Within rVV10, a sheet of rhombohedral CrCl3 in R-3 (1 layer) is found to have an ionization potential (IP) of 6.9 eV.
Within GGA-PBEsol, the (11-20) surface of Ca4Sb2Se in P-6m2 (7.4 Å film) is found to have a conduction band minimum below the vacuum level of 3.0 eV.
Within LDA, the (10-10) surface of Al6As5P in P31m (18.1 Å film) is found to have an ionization potential (IP) of 5.5 eV.
The point defect N$_{C}$ (site 2 of 3) in moissanite-6H (silicon carbide) (1 in 24) was studied in HSE, where its calculated largest energy gap near the Fermi level equals 2.096 eV and its calculated occupied-unoccupied gap equals 0.000 eV. In experiments on undoped SiC (6H, P63mc), the band gap is 3.0 eV (298 K).